{"formula": "periclase (MgO)", "case": "Ga_{Mg}–Va_{Mg}, charge +1, spin 1, about C2v symmetry, nucleus: Mg with 6 O at 2.06 to 2.14 Å, 2.14 Å from the atom with the most spin, mean of 4 alike", "xc": "DD-PBE0 on HSE06 geometries", "remark": "the isotropic part lacks core polarization", "A_iso(²⁵Mg) [MHz]": 1.02, "anisotropic ²⁵Mg hyperfine coupling constant b (A∥ = a + 2b) [MHz]": -0.12}